formula, system, experiment, theory, remark, electronic permittivity
cubic potassium cobalt fluoride, with r2SCAN cell and atomic positions, electronic permittivity 2.25 (cubic perovskite), PBEsol+U, on the structure from r²SCAN, 2.56